Simulation summary

harmonic transition-state theory on r2SCAN+rVV10//rev-vdW-DF2 gives the loss of one H atom from adsorbed H₂O to the Rh(111) surface, leaving OH* and H*, at an oxygen precoverage of 11.9 atoms per nm² (in-plane cell area 1.01 nm²) (remark: the same calculation in rev-vdW-DF2 missed its lab check on clean surfaces' barriers; the slab's lower magnetic state isn't used) a log10 of the forward rate constant in s⁻¹ (200 °C) of -2.3, a log10 of the forward rate constant in s⁻¹ (300 °C) of 0.3, a log10 of the forward rate constant in s⁻¹ (400 °C) of 2.1, a log10 of the backward rate constant in s⁻¹ (300 °C, per site at unit coverages) of 11.6 and a log10 of the reaction probability per collision from the gas (300 °C, if the layer doesn't block it) of -8.3.